{"compound": "oxygen interstitial close to the amorphous Al2O3/amorphous InGaZnO4 interface", "system": "within amorphous InGaZnO4 at 3.0 Å from interface 2, bonding changes from 1 In + 1 O + 1 Zn at charge 0 to 1 Al + 2 In + 1 Zn at charge -2", "method": "HISS", "remark": "one site in one model; shallow levels aren't counted; includes a wider rearrangement of the stack; its depth differs with its charge", "stable defect charge at EF − EV = 0, with EV that of a-InGaZnO4 [e]": 0.00, "thermodynamically stable charge state for EF at the a-InGaZnO4 CBM [e]": -2}